{"compound": "NaCsPH(11-20)", "space_group": "P3m1, #156", "system": "film 10.2 angstroms in thickness", "method": "HISS", "computed band gap [eV]": 1.71}
{"compound": "CuPt5(110)", "space_group": "P4/mmm, #123", "system": "film 3.9 angstroms in thickness", "method": "vdW-DF3-opt2", "remark": "doubtful: it includes the strain energy of another functional's geometry", "surface energy [J/m²]": 2.24}
{"compound": "NiVGe", "space_group": "Pnma, #62", "method": "r2SCAN meta-GGA", "volume [Å³ per atom]": 12.8}
{"compound": "PtRh(101)", "space_group": "P4/nmm, #129", "system": "film 10.2 angstroms in thickness", "method": "r2SCAN meta-GGA", "remark": "doubtful", "density of states within about 0.2 eV of the Fermi level [states/eV per atom]": 1.641}
{"compound": "AlGaAsSb", "space_group": "P3m1, #156", "system": "Se_Sb center (next to 4 Ga), 1/9 substitution", "method": "r2SCAN meta-GGA", "lattice constant a [Å]": 4.174, "lattice constant c [Å]": 20.52, "mean distance from the doped site to its 4 nearest neighbours [Å]": 2.575, "change in volume per atom [%]": -0.445}
{"compound": "AlGaNSb", "space_group": "Cc, #9", "method": "HISS+SOC", "computed band gap [eV]": 1.47}
{"compound": "Sn3AlCa4", "space_group": "C2/c, #15", "system": "Na_Ca center, 1/16 substitution", "method": "r2SCAN meta-GGA", "remark": "doubtful", "density of states within about 0.4 eV of the Fermi level [states/eV per atom]": 0.223}
{"compound": "cubic In2Ge2O7", "system": "Hg_In center, 1/8 substitution", "method": "BLYP", "net spin moment of the cell [μB]": 0.999, "largest spin moment on one atom [μB]": 0.102}
{"compound": "Hf2Ni2BiSb", "space_group": "C2/m", "method": "N12", "remark": "doubtful: it includes the strain energy of another functional's geometry", "energy of mixing from HfNiBi and HfNiSb in the Pmma structure [meV/atom]": -2.485}
{"compound": "tetragonal perovskite ZrSrO3", "method": "HSE06 hybrid DFT", "formation energy [eV per atom]": -3.46, "observed": "ZrSrO3 (Pnma): formation enthalpy -1767.3 kJ/mol (298 K)"}
{"compound": "HZn2BO4", "space_group": "P2_1, #4", "system": "Fe_Zn center (site 2 of 2), 1/8 substitution", "method": "r2SCAN+rVV10", "remark": "doubtful: it relaxed to a cell whose proportions differ from the given one's by over 8%", "net spin moment of the cell [μB]": 4, "largest spin moment on one atom [μB]": 3.393}
{"compound": "SnPbTe2", "space_group": "R-3m, #166", "method": "HSE06 hybrid DFT", "computed smallest direct gap [eV]": 0.687}